Computed values

CoGeTe (#61), neutral missing Ge atom, calculated in a cell of 24 atoms by r²SCAN+rVV10 => theoretical gap between filled and empty levels 0.000 eV
Nb3WMo2 (Imma) by GGA-PBEsol => elastic Debye temperature 370.7 K
LaCrAs2 (R-3m) by HSE => theoretical band gap 0.0 eV
InCuPtHf (#216), (110) face, 9.1 Å thick by HSE => theoretical band gap 0.0 eV
VTaSi (#189) by PBEsol+DMFT => largest lasting moment of a d shell in the paramagnet 0.549 μB, largest instantaneous moment of a d shell 1.912 μB
Sb2STe2 (#166), sheet, 1-layer by rVV10 => cleavage energy 0.4 J/m²
Fe4Mn (#166), (0001) face, 12.1 Å thick by GGA-PBEsol => density of states within about 0.2 eV of the Fermi level 1.202 states/eV per atom, spin polarisation near the Fermi level 24.81 %, largest spin moment on one atom 2.640 μB
RuHf2 (#123), (110) face, 4.5 Å thick by vdW-DF3-opt1 => theoretical band gap 0.0 eV
ordered Sc4AsSe2.5S0.5 (#71) by r²SCAN => mean distance from S to its 6 nearest neighbours 2.729 Å
Al2GaPAs2 (#12) by MS0 => density of states within about 0.4 eV of the Fermi level 0.363 states/eV per atom
AlIn6As6Sb (#8) by r²SCAN+D3(BJ) => theoretical gap between filled and empty levels 0.000 eV
SnCu8 (#139), (100) face, 7.8 Å thick by SevenNet-l3i5 (machine-learned potential) => surface energy 1.5 J/m²
Pt5CoSc3La6 (#6), middle pair by r²SCAN => shortest distance between the two Co atoms 4.256 Å
BaAgAsTe3 (P21/m), K substituting for Ba, 1 in 4 by r²SCAN+SOC => theoretical widest gap near the Fermi level 0.287 eV, theoretical gap between filled and empty levels 0.000 eV
potassium metatantalate (#221), neutral O interstitial, calculated in a cell of 40 atoms by evGW@r²SCAN => theoretical widest gap near the Fermi level 2.951 eV, theoretical gap between filled and empty levels 2.951 eV; vs experimental value: undoped KTaO3 (Pm-3m): band gap = 3.4 eV
Hf3S5Te (P31m), sheet, 1 layer by mBEEF => hole mass (harmonic mean over directions) 0.287 m_e